DFT results

Hf₄InTe₈ (R3̄m, no. 166), neutral missing hafnium atom (v_Hf) (site 1 of 2), 26-atom cell, from the pure elements by PET-OMat-S (machine-learned potential) => formation energy 2.3 eV